Simulation summary

formula & space group & system & method & remark & formation energy from the elements [eV atom⁻¹] \\
\hline
W4ReMo3Sn4 & Amm2 & - & r2SCAN meta-GGA & - & 0.1 \\
monoclinic Bi6Sn3CeLa2 & C2/m & - & rMS-RPBEl & doubtful: it includes the strain energy of another functional's geometry & -0.6 \\
monoclinic Fe2Zr2Sc2SiGe3 & Cm & - & DFT (PBEsol) & - & -0.8 \\
rhombohedral Ni4PdCo2 & R-3m & - & r2SCAN+rVV10 & doubtful: it includes the strain energy of another functional's geometry & 0.1 \\
Y6AsS5 & C2/m & - & PET-MAD-S 1.6 (machine-learned potential) & - & -2.2 \\
monoclinic Cs6P2Se5S & Cm & - & r2SCAN meta-GGA & - & -1.1 \\
monoclinic Zr6C3O2 & C2/m & - & DFT-LDA & doubtful: it includes the strain energy of another functional's geometry & -1.7 \\
monoclinic CaGe3S4 & Pm & - & HSE06 hybrid DFT & doubtful: it includes the strain energy of another functional's geometry & -0.7 \\
rhombohedral Cu3Ni2Mg & R-3m & - & DFT (PBEsol) & - & 0.0 \\
MgSc3Ru2 & P4/mmm & - & DFT (PBEsol) & - & -0.4 \\
monoclinic Mo5Se9Te & Cm & - & r2SCAN+D3(BJ) & - & -0.7 \\
tetragonal In4Rh5Nb & P4/mmm & - & WC & doubtful: it includes the strain energy of another functional's geometry & -0.4 \\
Ag2Cu7Al3 & Imm2 & - & HSE06 hybrid DFT & doubtful: it includes the strain energy of another functional's geometry & -0.1 \\
rhombohedral Al2B4N5P & R3 & 2D sheet, number of layers: 1 & PET-MAD-S 1.6+D3(BJ) (machine-learned potential) & - & -0.8 \\
orthorhombic GaAlAu2S4 & I222 & - & revTPSS & doubtful: it includes the strain energy of another functional's geometry & -0.5 \\
tetragonal CuPt2Mo & P4/mmm & - & DFT (PBEsol) & - & -0.3 \\
monoclinic Bi2Sb2Ga2Te9 & C2/m & - & PET-OMat-S (machine-learned potential) & doubtful: it includes the strain energy of another functional's geometry & -0.2 \\
TaVSe5 & Pmn21 & - & DFT-LDA & doubtful: it includes the strain energy of another functional's geometry & -0.3 \\
orthorhombic Pb5SSe2Te2 & Imm2 & - & MACE-MPA-0 (machine-learned potential) & - & -0.5 \\
Sc4AlInN6 & Cmmm & - & r2SCAN meta-GGA & - & -1.6 \\
tetragonal Ir8Nb & I4/mmm & - & DFT-LDA & doubtful: it includes the strain energy of another functional's geometry & -0.2 \\
CuSnSbSe3 & P21/m & - & SevenNet-l3i5 (machine-learned potential) & - & -0.2 \\
orthorhombic PbSn6GeSi4 & C222 & - & DFT (PBEsol) & doubtful: it relaxed to a cell whose proportions differ from the given one's by over 8% & 0.2 \\
monoclinic Hf2Ag3CuP4 & Cm & - & HSE06 hybrid DFT & doubtful: it includes the strain energy of another functional's geometry & -0.5 \\
Ga2In8AsP3Sb6 & Pm & - & PET-MAD-S 1.6 (machine-learned potential) & - & -0.2 \\
monoclinic TaZr2Se5Te & Cm & - & MACE-MPA-0 (machine-learned potential) & doubtful: it includes the strain energy of another functional's geometry & -1.1 \\
triclinic CdZnCu4Si2S4Se4 & P1 & - & DFT (PBEsol) & doubtful: it relaxed to a cell whose proportions differ from the given one's by over 8% & -0.5 \\
tetragonal RhNb2 & I4/mcm & - & vdW-DF-C09 & doubtful: it includes the strain energy of another functional's geometry & -0.2 \\
monoclinic PtSn3S8 & P2/m & 2D sheet, number of layers: 1 & MS-PBEl & doubtful: it includes the strain energy of another functional's geometry & -0.4 \\
Fe2RuB3 & R32 & - & r2SCAN meta-GGA & - & 0.0 \\
tetragonal Hg2RbKCs2Te2 & P4_222 & - & DFT (PBEsol) & - & -0.7 \\
tetragonal Co2HfSc & P4/mmm & - & HSE06 hybrid DFT & doubtful: it includes the strain energy of another functional's geometry & -0.5 \\